{"formula": "Mg5O6Zn", "sg": "C2/m", "case": "O 1s core electrons, reference: IrO2, in space group 136", "xc": "r²SCAN", "core-level binding energy referenced to the VBM [eV]": 528.56, "XPS binding energy shift [eV]": -1.44, "initial-state CLS [eV]": -3.71, "screening correction to the initial-state core-level shift [eV]": 2.28}
{"formula": "BBa3O3P", "sg": "P63/mmc", "case": "hole transport", "xc": "r2SCAN+SOC", "thermoelectric power at 300 K and a carrier density of 1e+18 cm⁻³ [uV/K]": 645, "thermoelectric power at 300 K and a carrier density of 1e+19 cm⁻³ [uV/K]": 447, "thermoelectric power at 300 K and a carrier density of 1e+20 cm⁻³ [uV/K]": 248, "thermoelectric power at 300 K and a carrier density of 1e+21 cm⁻³ [uV/K]": 57}
{"formula": "Cr2S4Ti", "sg": "C2/m", "xc": "r²SCAN", "RMS atomic displacement (Cr, a axis, 298 K) [Å]": 0.075, "RMS atomic displacement (Cr, b axis, 298 K) [Å]": 0.073, "root-mean-square displacement of chromium along the c axis at 298 K [Å]": 0.070, "RMS atomic displacement (Ti, a axis, 298 K) [Å]": 0.073, "RMS atomic displacement (Ti, b axis, 298 K) [Å]": 0.080, "root-mean-square displacement of titanium along the c axis at 298 K [Å]": 0.080}
{"formula": "sodium zinc orthosilicate", "sg": "Pc", "experimental value": "density 3.4 g/cm³ (single crystal)", "xc": "r²SCAN", "ΔE_hull [meV/atom]": 0.0, "energy of cohesion [eV/atom]": 4.80, "ρ [g/cm^3]": 3.39}
{"formula": "B6InMnO18Sr6", "sg": "P-1", "case": "evaluated at temperature T = 600 K", "xc": "r2SCAN+U", "frequency below which phonons contribute 50% of κ_L in 100 nm grains [cm-1]": 59, "frequency below which phonons contribute 90% of κ_L in 100 nm grains [cm-1]": 162}
{"formula": "magnesium fluoride", "sg": "I41/amd", "experimental value": "MgF2 (P42/mnm): size of the birefringence 0.012 (single crystal, at 589.3 nm); MgF2 (rutile, P42/mnm): electronic permittivity 1.9; MgF2 (tetragonal, P42/mnm): refractive index 1.38 (anisotropic)", "xc": "HSE", "electronic contribution to the dielectric constant": 1.83, "index of refraction (n)": 1.35, "optical birefringence": 0.008, "sub-gap reflectivity R": 0.022, "α_el [Å³ per formula unit]": 1.86}
{"formula": "Ba3S5Si", "sg": "Pnma", "case": "electron transport", "xc": "HSE06+SOC", "maximum power factor divided by relaxation time at 300 K with a Seebeck coefficient magnitude of at least 100 μV/K [×10¹⁰ W/(m K² s)]": 8.2}
{"formula": "Hf2Mg3N6Ti", "sg": "C2/m", "xc": "r2SCAN+SOC", "remark": "The undoped crystal's own electrons and holes change the coefficient by 10 μV/K or more up to 10¹⁸ per cm³ at 900 K, and the second set's often at heavier doping and lower temperature too. Those values hang on the gap, and on giving electrons and holes the same relaxation time. r2SCAN usually makes a gap too narrow. HSE06 gives these bands a gap of 1.73 eV", "Seebeck coefficient S (undoped, DOS scattering, 600 K) [uV/K]": -315, "Seebeck coefficient S (undoped, DOS scattering, 900 K) [uV/K]": -286}
{"formula": "BaO6Se2Zn", "sg": "P21/c", "xc": "r²SCAN", "specific heat at constant volume at 298 K [J g⁻¹ K⁻¹]": 0.428}
{"formula": "CeHf7O16", "sg": "P-1", "case": "hole transport", "xc": "r2SCAN+SOC", "thermoelectric power at 900 K and a carrier density of 1e+18 cm⁻³ [uV/K]": 750, "thermoelectric power at 900 K and a carrier density of 1e+19 cm⁻³ [uV/K]": 552, "thermoelectric power at 900 K and a carrier density of 1e+20 cm⁻³ [uV/K]": 353, "thermoelectric power at 900 K and a carrier density of 1e+21 cm⁻³ [uV/K]": 152}
{"formula": "P3Sr", "sg": "C2/m", "case": "hole transport", "xc": "r2SCAN+SOC", "remark": "The undoped crystal's own electrons and holes change the coefficient by 10 μV/K or more up to 10¹⁸ per cm³ at 600 K and up to 10¹⁹ at 900 K, and the second set's often at heavier doping and lower temperature too. Those values, of which some even have their sign reversed, hang on the gap, and on giving electrons and holes the same relaxation time. r2SCAN usually makes a gap too narrow. HSE06 gives these bands a gap of 0.96 eV", "thermoelectric power at 900 K and a carrier density of 1e+18 cm⁻³ [uV/K]": -44, "thermoelectric power at 900 K and a carrier density of 1e+19 cm⁻³ [uV/K]": 291, "thermoelectric power at 900 K and a carrier density of 1e+20 cm⁻³ [uV/K]": 271, "thermoelectric power at 900 K and a carrier density of 1e+21 cm⁻³ [uV/K]": 75}
{"formula": "O7RbScSe2", "sg": "R-3m", "xc": "r²SCAN", "remark": "has imaginary modes; without LO-TO splitting", "maximum zone-center phonon frequency (no LO-TO splitting) [cm-1]": 978}
{"formula": "Ba3Cu2O5S2Sc2", "sg": "I4/mmm", "xc": "r²SCAN", "ω_LO,max [cm-1]": 770}
{"formula": "La3N5Se2Ta2", "sg": "I4/mmm", "xc": "r2SCAN+SOC", "remark": "The undoped crystal's own electrons and holes change the coefficient by 10 μV/K or more up to 10¹⁹ per cm³ at 600 K and up to 10²⁰ at 900 K, and the second set's often at heavier doping and lower temperature too. Those values, of which some even have their sign reversed, hang on the gap, and on giving electrons and holes the same relaxation time. r2SCAN usually makes a gap too narrow. HSE06 gives these bands a gap of 0.72 eV", "Seebeck coefficient S (undoped, DOS scattering, 300 K) [uV/K]": -262, "Seebeck coefficient S (undoped, DOS scattering, 600 K) [uV/K]": -254, "Seebeck coefficient S (undoped, DOS scattering, 900 K) [uV/K]": -198}
{"formula": "lithium zinc germanate", "sg": "Pmn21", "xc": "r²SCAN", "mean phonon frequency ⟨ω⟩ for Li atoms [cm-1]": 438, "mean phonon frequency ⟨ω⟩ for Zn atoms [cm-1]": 186, "mean phonon frequency ⟨ω⟩ for Ge atoms [cm-1]": 296, "mean phonon frequency ⟨ω⟩ for O atoms [cm-1]": 470}
{"formula": "MnO5Ti2", "sg": "Cmcm", "case": "evaluated at temperature T = 300 K", "xc": "r2SCAN+U", "κ_L [W/mK]": 6.5, "κ_lat without phonon-isotope scattering [W/mK]": 6.5, "lattice thermal conductivity at a grain size of 100 nm [W/mK]": 4.6, "lattice thermal diffusivity (D_lat) [mm²/s]": 2.5, "ρc_v [MJ/(m³ K)]": 2.65, "heat-capacity-weighted anharmonic phonon linewidth as a percentage of frequency": 3.5}